[r2SCAN meta-GGA] orthorhombic CaBaGe (Pnma), (100) surface plane, thickness t = 17.0 Å: CBM depth below vacuum = 3.6 eV